Calculations on GaHf2Sb3 [P-4m2] (at 6 GPa) with vdW-DF3-opt2 yield a density of states within about 0.2 eV of the Fermi energy of 0.355 states/eV per atom.
Calculations on Nb2C [P-3m1] (+0.8% biaxial strain in the (10-10) plane) with r2SCAN (remark: without LO-TO splitting) yield a highest Γ-point phonon frequency of 618 cm-1.
With r2SCAN, we obtain for Al3Ni2Ta [P4/mmm] a formation energy from the elements of -0.56 eV per atom.
With HSE06, we obtain for Ru2Nb3Ta3 [I4mm] a density of states within about 0.4 eV of the Fermi energy of 0.420 states/eV per atom, a Γ-point frequency of the computational cell's topmost phonon branch of 249.0 cm-1 and an enthalpy of mixing ΔH_mix from the P4/mmm end members Ta3Ru and Nb3Ru of 14.49 meV atom⁻¹.